BaIr4S8 in C2/m
functional: r2SCAN
stiffness coefficient c44: 59.0 GPa
stiffness coefficient c55: 71.3 GPa
stiffness coefficient c66: 65.3 GPa
stiffness coefficient c15: 7.3 GPa
stiffness coefficient c25: 10.5 GPa
stiffness coefficient c35: -4.7 GPa

ordered Sr0.5Ca0.5MgSn in P-3m1
functional: r2SCAN
electric field gradient Vzz at Sr: -0.84 ×10²¹ V/m²
asymmetry parameter of the electric field gradient at Sr: 0.00
unsigned quadrupole coupling constant (QCC) of Sr: 6.21 MHz
highest zero-field quadrupole resonance frequency of the Sr nuclei: 1.03 MHz
electric field gradient Vzz at Ca: 0.00 ×10²¹ V/m²
electric field gradient Vzz at Mg: 1.88 ×10²¹ V/m²

RhCu8Zn6 in R-3
functional: r2SCAN
imaginary dielectric function ε2 (interband only) at 0.5 eV: 113
imaginary dielectric function ε2 (interband only) at 0.75 eV: 63
imaginary dielectric function ε2 (interband only) at 1 eV: 34
imaginary dielectric function ε2 (interband only) at 1.25 eV: 24
imaginary dielectric function ε2 (interband only) at 1.5 eV: 20
imaginary dielectric function ε2 (interband only) at 2 eV: 15

Ca2RhSi3 in Fmmm
functional: r2SCAN
resistivity–mean free path product along the worst axis: 64.3 ×10⁻¹⁶ Ω m²

CsYbGeS3 in Cmcm
functional: HSE06
theoretical energy band gap: 0.00 eV

CaVO2(PO4) in P21/c
functional: r2SCAN
me* (16° from [10−1]): 16 m0
electron effective mass me* along the b direction: 16 m0
me* (9° from [101]): 31 m0

AcPd2F8 in Immm
functional: r2SCAN
Pd–F nearest-neighbor distance: 1.93 Å
Ac–F nearest-neighbor distance: 2.48 Å

ZrNbCu in P4/nmm
functional: r2SCAN
Zr 4d electron count per atom (filled states): 3.1
centroid of the occupied Zr 4d PDOS (EF = 0): -1.90 eV
Nb 4d electron count per atom (filled states): 4.3
centroid of the occupied Nb 4d PDOS (EF = 0): -1.61 eV
Cu 3d electron count per atom (filled states): 9.7
centroid of the occupied Cu 3d PDOS (EF = 0): -3.33 eV